We ran LDA on As2FeAlO6 (R3m) and found that its net moment is 0.50 μB/atom.
When TaVSe5 (I4mm) is calculated with HSE06, the net moment is 0.09 μB/atom.
We ran RPBE+U on a sheet of Sr2FeO2I2 and found that its net moment is 0.56 μB/atom.
When HfNbV2O8 (P2) (ferromagnetic order) is calculated with PBE, the net moment is 0.25 μB/atom.
When IrAg (P-6m2) (same cell size and shape as CoAg) is calculated with SCAN, the net moment is 0.00 μB/atom.
We ran PBEsol on MnPd2As (Fm-3m) and found that its net moment is 1.05 μB/atom.
We ran PBEsol on W2Mn3Si (P63/mmc) (-2.4% uniaxial strain along [0001]) and found that its net moment is 0.62 μB/atom.
When IrV2NbO8 (C2/m) is calculated with PBE, the net moment is 0.16 μB/atom.
We ran PBE on LuFe6Ga6 (Immm) and found that its net moment is 0.83 μB/atom.
We ran r2SCAN on Ge2VSbTe5 (P3m1) (under biaxial strain of +1.6% in the (0001) plane, other dimensions fixed) and found that its net moment is 0.24 μB/atom.
When Fe3Cu3Sb2 (P-4m2) is calculated with r2SCAN, the net moment is 1.07 μB/atom.
When Ba3Ti4Mn2O15 (C2/m) is calculated with PBE+U, the net moment is 0.00 μB/atom.
When orthorhombic perovskite sodium nickel fluoride is calculated with PBE+U, the net moment is 0.00 μB/atom. Experiment gives NaNiF3 (phase not stated) a saturation moment per atom of 0.0118 μB (in a saturating field, 77 K, weak ferromagnetic moment of canted antiferromagnet).
We ran WC on Mn2Te3 (R-3c) (under biaxial strain of +1.6% in the (0001) plane, other dimensions fixed) and found that its net moment is 0.00 μB/atom.
When TiWCo2 (P4/mmm) (same cell size and shape as TiWRu2) is calculated with PBE, the net moment is 0.33 μB/atom.
When Ti2MnFe (P4/mmm) is calculated with PBE, the net moment is 0.14 μB/atom.
We ran PBE on iron digermanide (FeGe2) (Fmmm) ((001) plane strained biaxially by -1%) and found that its net moment is 0.00 μB/atom.
When Na2Cu2TeO6 (C2/m) ([001] axis strained uniaxially by +1%) is calculated with PBEsol, the net moment is 0.00 μB/atom.
We ran PBE0 on alpha-quartz-type iron phosphate (P3_121) ((11-20) plane strained biaxially by -1%) (remark: not the ground state) and found that its net moment is 0.83 μB/atom.
When dicobalt germanide (Co2Ge) (Pnma) is calculated with PBE, the net moment is 0.41 μB/atom.
We ran PBE on Gd2SeO (R-3m) and found that its net moment is 0.00 μB/atom.
When corundum V2O3 (R-3c) (-3% biaxial strain in the (10-10) plane, other dimensions held) is calculated with PBEsol, the net moment is 0.41 μB/atom.
We ran PBE+U on LiMg2Mn3O8 (R3m) and found that its net moment is 0.71 μB/atom.
When ScRuFe2O6 (R3) is calculated with PBEsol, the net moment is 0.10 μB/atom.
We ran PBEsol on Cd4MnSe5 (R3m) (under 2 GPa) and found that its net moment is 0.50 μB/atom.
When Fe3Co2Pd (Cmmm) is calculated with PBEsol, the net moment is 2.07 μB/atom.
When Mn3Cu3Sn2 (P-6m2) is calculated with PBE, the net moment is 1.00 μB/atom.
When an atomically thin sheet of titanium tribromide (TiBr3) (uniaxially strained by -1.5% along a shortest lattice vector) is calculated with r2SCAN, the net moment is 0.25 μB/atom.
We ran RPBE on platinum manganese (MnPt) (P4/mmm) (under biaxial strain of +3% in the (001) plane, other dimensions fixed) and found that its net moment is 0.00 μB/atom.
When Fe2Ni3 (P-3m1) ((0001) plane strained biaxially by -4.5%) is calculated with PBE, the net moment is 0.97 μB/atom. When unstrained Fe0.4Ni0.6 (alloy, Fm-3m) is measured, the saturation moment per atom is 1.45 μB.
We ran r2SCAN on MnFeNi2 (Pmmm) and found that its net moment is 0.00 μB/atom.
When Cs2CuCrF6 (I4/mmm) is calculated with PBE+U, the net moment is 0.00 μB/atom.